{"formula": "intermetallic Hf5ZrCu10", "sg": "I4mm", "xc": "SOGGA", "remark": "doubtful: it includes the strain energy of another functional's geometry", "E_mix (ref. Zr3Cu5 and Hf3Cu5, both P4/mmm) [meV per atom]": -1.475}